Calculated properties

Calculations on Ga2S2Te in I41md (at 2 GPa) with PET-OMat-S+D3(BJ) (machine-learned potential) yield a minimum optical phonon frequency ω_min at the Γ point (imaginary modes negative) of 50.11 cm^-1. Calculations on IrO2 in P42/mnm (-0.75% biaxial strain in the (001) plane) with PBEsol yield a minimum optical phonon frequency ω_min at the Γ point (imaginary modes negative) of 166.2 cm^-1. Calculations on pyrochlore La2Ti2O7 in Fd-3m (under biaxial strain of +2% in the (001) plane, other dimensions fixed) with MACE-MPA-0 (machine-learned potential) yield a minimum optical phonon frequency ω_min at the Γ point (imaginary modes negative) of -218.0 cm^-1. With LDA, we obtain for SnSiGe2 in P3m1 ((0001) in-plane biaxial strain of +1%) a minimum optical phonon frequency ω_min at the Γ point (imaginary modes negative) of 47.18 cm^-1. Calculations on Ga4SeS3 in P3m1 (under biaxial strain of -2.4% in the (0001) plane, other dimensions fixed) with PBE+D3(BJ) yield a minimum optical phonon frequency ω_min at the Γ point (imaginary modes negative) of 24.18 cm^-1, an average ε_∞ of 7.008 and a static refractive index n(0) averaged over directions of 2.647. Calculations on Ga2AlN3 in P3m1 with LDA yield a minimum optical phonon frequency ω_min at the Γ point (imaginary modes negative) of 123.0 cm^-1, an average ε_∞ of 5.253, a static refractive index n(0) averaged over directions of 2.292 and a Δn (n_e − n_o) of -0.005. With PET-OMat-S (machine-learned potential), we obtain for TiTa2Nb2N5 in R3m a minimum optical phonon frequency ω_min at the Γ point (imaginary modes negative) of 72.44 cm^-1. Calculations on MgSnZn2O4 in P3m1 with SevenNet-l3i5 (machine-learned potential) yield a minimum optical phonon frequency ω_min at the Γ point (imaginary modes negative) of 39.97 cm^-1.